Simulation summary

RPBE//r2SCAN+rVV10 gives the reaction Al (adatom) + In (top layer) → Al (top layer) + In (adatom) (incorporation of an adatom) on pristine InP(110) (computational cell spanning 1.47 nm^2) (remark: not checked against measurements) an incorporation energy (negative if favourable) of -1.13 eV.
PBE0-D3(BJ) gives gaseous MoOCl4 a central-atom-to-ligand Mo-O distance of 1.633 Å, a central-atom-to-ligand Mo-Cl distance of 2.278 Å, an intrinsic atomic orbital charge on the central Mo of 1.46 e and a Bader charge of the central Mo atom of 2.42 e.
r2SCAN on HSE06 geometries predicts that a B–vacancy defect pair (B(Si)–V(N)) in sinoite (disilicon dinitride oxide) (charge -1, spin 1/2, about C1 symmetry, nucleus: N with 3 Si at 1.71 to 1.83 Å, 3.2 Å from the atom with the most spin) (remark: this charge is never the stable one; in a test radical the isotropic part was over 25% off the all-electron value) has an a_iso(¹⁴N) of 28.5 MHz and a ¹⁴N dipolar HFCC A_dip (A∥ = A_iso + 2A_dip) of 1.60 MHz.
LAK on r2SCAN geometries gives an In atom (with a share of the trapped electrons; neighbours O at 2.12, 2.14, 2.25 and 2.32 Å; nearest metal Zn at 2.62 Å; 3.66 Å from the defect) at interstitial H (charge -1; as a hydroxyl; nearest metals Zn at 2.4 Å, In at 2.6 Å, Zn at 2.6 Å, In at 2.7 Å and Zn at 2.9 Å) in amorphous In-Ga-Zn oxide (In:Ga:Zn = 5:1:3) (remark: such values missed their lab check, which had only other elements; a learned potential made the glass; it may ionize in a larger cell; metals trap two of the electrons, and in HSE06 such forms are almost never as stable as charge +1; includes a lasting rearrangement of the glass) a ¹¹⁵In quadrupole coupling C_Q (eQV_zz/h) of -341 MHz and an EFG asymmetry parameter η of 0.27.
ωB97M-V/SMD//B3LYP-D4 gives TS1 (TaO(OH)₂-OTaO(OH)₂ + HF, Ta–O cleavage, Ta₂O₅ cluster model, aq.) (3 further explicit waters, etchant at 1 mol/L, a path on which the metal first binds the new group; at this point: Ta-F forms) a Ta–O(leaving group) Wiberg bond index of 1.03, an IAO charge on the central Ta atom of 2.05 e, a q_IAO(leaving O) of -0.80 e and a Ta-F Wiberg bond order (forming bond) of 0.08.
HSE06 on r2SCAN+rVV10 geometries gives a freestanding (101)-oriented HfO₂ thin film 8 cation layers thick, cut from the ferroelectric orthorhombic Pca2_1 phase (polar axis [001], no adsorbates) (remark: not checked against measurements; it may have no barrier to the lower form; only metastable; the k-mesh can miss a band edge) a bulk-based EA of the positively polarized surface of 0.04 eV and an E_ea relative to the bulk conduction-band edge (negatively polarised face) of 2.81 eV.
PBEsol (partly with r2SCAN force constants) + T-matrix and Boltzmann transport gives Ga substituting for Mg in cubic magnesium oxide (MgO) in Fm-3m (defects of charge +1, ignoring scattering from mobile carriers) (remark: the same calculation in r2SCAN missed its lab check on dopants that give free carriers; the defect's scattering is probably a little low) a defect concentration for a 10% reduction in lattice thermal conductivity at room temperature of 4.3e+19 cm^-3 and a defect concentration for a 50% reduction in lattice thermal conductivity at room temperature of 7.4e+20 cm^-3.
ωB97M(2)//PBE0-D3(BJ) gives the gas-phase reaction RhCl(PF3)2 + SiH4 → RhH(PF3)2 + SiH3Cl (remark: not checked against measurements) a heat of reaction at 298 K (ΔH, negative if exothermic) of 19.5 kJ mol⁻¹.
r2SCAN+rVV10 gives Mg-doped m-Hf₀.₅Zr₀.₅O₂ (P21/c), 6.25 cat% Mg, with 3.12% compensating O vacancies (relaxed lattice parameters and positions (zero stress), one Hf₁₅Zr₁₅Mg₂O₆₂ SQS, no configurational averaging) a mean BEC of Mg of 2.25 e, a mean BEC of Hf of 5.10 e, a mean BEC of Zr of 5.18 e and a mean BEC of O of -2.56 e.
r2SCAN+rVV10 gives the etch step (*O)3SiF + CF4(g) → (*O)2SiF2 + *OCF3 (CF4 breaking the Si-O back bond) on (101) surface of α-cristobalite SiO₂ with a single-silanol density of 4.9 nm⁻² (lateral cell size: 1.63 nm²) a ZPE correction to the activation energy from the adsorbed state of -0.03 eV, a ZPE(TS) − ZPE(separated reactants) of -0.01 eV, a zero-point energy term in the adsorption energy of the pre-reaction complex of 0.02 eV and a ΔZPE of reaction, from isolated reactants to product of 0.03 eV.
DFT (r2SCAN) gives a Si dangling bond (backed by three O) with added H near the interface of SiO2 on Si0.75Ge0.25(110) strained to Si (at a depth of 4.3 Å in amorphous SiO₂ from interface 2) (remark: one site in one model; a lower structure may be missing; the same calculation in HSE06 missed its lab check) a binding energy (positive if bound) relative to interstitial H 5.2 Å into the amorphous SiO2 (Fermi level at the VBM of Si0.75Ge0.25) of 2.83 eV, a binding energy (positive if bound) relative to interstitial H 5.2 Å into the amorphous SiO2 (Fermi level at mid-gap of Si0.75Ge0.25) of 3.38 eV and a binding energy (positive if bound) relative to interstitial H 5.2 Å into the amorphous SiO2 (Fermi level at the CBM of Si0.75Ge0.25) of 3.67 eV.
r2SCAN with semicore states predicts that an In atom (bonded to 5 O at 2.06 to 2.23 Å) in a-InGaZnO₄ model prepared by cooling at 270 K/ps (pristine, quenched model 5) (remark: such values missed their lab check, which had only other elements; a learned potential made the glass) has a ¹¹⁵In quadrupole coupling C_Q (eQV_zz/h) of 406 MHz.
HSE06-D3(BJ)//r2SCAN+rVV10 gives the reaction C2H2(g) → C2H2* (addition to dangling bonds; one C atom bonds to each site) at two neighbouring top atoms (bare C and bare C) on otherwise hydrogen-terminated diamond(111) (0.88 nm² simulation cell) (remark: not checked against measurements; a structure isn't fully relaxed; its electronic state is in doubt) a pre-reaction adsorption energy, negative when bound of -0.19 eV and a reaction energy relative to the separated reactants of -4.65 eV.
hybrid DFT (HSE06) predicts that P42/nmc-phase HfO₂ with 6.25% Al and 3.12% Ti cation substitution, compensated by vacancies on 1.56% of the O sites (relaxed lattice parameters and positions (zero stress), one Hf₂₉Al₂TiO₆₃ SQS, no configurational averaging) (remark: not checked against measurements; the tetragonal cell is distorted, and is tetragonal only on average) has a shortest lattice parameter of the pseudocubic cell of 5.047 Å, an intermediate pseudocubic lattice constant of 5.056 Å and a maximum pseudocubic lattice parameter of 5.191 Å.
ωB97X-D3(BJ) gives the activated complex of the gas-phase reaction in which Si₂H₆ silylates InF₃ to yield In(SiH₃)F₂ and SiH₃F (on the S = 0 spin surface) a d(Si–F) of the forming bond of 1.87 Å and a MBO(Si···F) for the bond being formed of 0.56.
r2SCAN+rVV10 gives Si(nPr)Cl3 adsorbed on β-Si3N4(0001) with 6.0 NH2 and 6.0 NH per nm² (0.67 intact molecules per nm²) (remark: not checked against measurements) a ΔE_ads (negative means binding) of -0.55 eV.